When trigonal thallium zirconium fluoride (Tl$_2$ZrF$_6$) (P-3m1) (ε$_{biax}$ = +3% in the (0001) plane, all other strains zero) is calculated with r²SCAN, the calculated smallest direct gap is 5.623 eV.

We ran PBE0 on 2H-CuO$_2$Y (+1.6% (10-10) biaxial strain) and found that its calculated smallest direct gap is 4.880 eV.